crystal; symmetry; case; functional; remark; result
Al2AsSb; Cm; substitutional Ge impurity at the Sb site (Ge_Sb) (site 2 of 3), on 1 of 8 sublattice sites; MS-PBEl; -; near-Fermi-level density of states (DOS, window half-width ≈ 0.4 eV) 0.309 states/eV per atom
CuIr2Ta; P4/mmm; -; HSE12s; -; near-Fermi-level density of states (DOS, window half-width ≈ 0.4 eV) 0.165 states/eV per atom
HfZr3NbN5; R3m; neutral N vacancy (site 4 of 5), 30-atom cell; DFT-r2SCAN; -; near-Fermi-level density of states (DOS, window half-width ≈ 0.4 eV) 0.314 states/eV per atom
AlNbRh2; P4/mmm; (1 1 0) surface, 8.1 Å slab; DFT-PBEsol; -; E_vac − E_F 4.63 eV
Cd2ZnS3; Pmn21; (010) surface, 12.1 Å film; DFT-HSE06; -; surface energy 0.43 J m-2
Li6UO6; R-3m; (10-11) surface, 5.2 Å film; PET-OMat-S (machine-learned potential); -; surface energy 0.46 J m-2
BaSc2Te4; Cmcm; substitutional Cd impurity at the Sc site (Cd_Sc), on 1 of 8 sublattice sites; r²SCAN+rVV10; -; substitution energy E_sub 3.34 eV
Mg2Se5Zn3; I-4m2; (1 0 0) surface, 6.1 Å slab; WC; -; calculated smallest valence-to-conduction band gap at the same k-point 2.116 eV
IrLaOSb; P4/nmm; (1 0 0) surface, 10.5 Å slab; vdW-DF-C09; -; calculated band-gap energy 0.00 eV
Ca3Ag2Al7; R-3m; Pd substituting for Ag, 1 in 8; DFT-HSE06; -; substitution energy E_sub -1.61 eV
AuBaGa2; Cmcm; (0 0 1) surface, 14.4 Å slab; r²SCAN+SOC; -; calculated band-gap energy 0.00 eV
Br2H2O2PbSr; Cm; -; MACE-MPA-0 (machine-learned potential); -; compression modulus 24 GPa
Ni3Pt2; I4/mmm; (1 1 0) surface, 7.6 Å slab; MEAM (force field); -; surface energy 1.96 J m-2
CaGa2La2Ni4; C2/m; (0 1 0) surface, 4.1 Å slab; DFT-HSE06; -; E_vac − E_F 2.86 eV
CoMn6Pt; P4/mmm; substitutional Ni impurity at the Co site (Ni_Co), on 1 of 4 sublattice sites; DFT-PBEsol; doubtful; "near-Fermi-level density of states (DOS, window half-width ≈ 0.4 eV) 0.849 states/eV per atom; spin polarization near the Fermi level -6.86 %; net spin magnetization integrated over the cell 8.78 μ_B; largest atomic spin magnetic moment 2.591 μ_B"
Cd3Mg2SSe4; R3m; (11-20) surface, 8.4 Å slab; DFT-HSE06; -; surface energy 0.37 J m-2